[r2SCAN+rVV10] monoclinic ThTl2Te3 [#11]: K0 = 27 GPa
[r2SCAN+rVV10] tetragonal Ni5AsTe2 [#139]: K0 = 44 GPa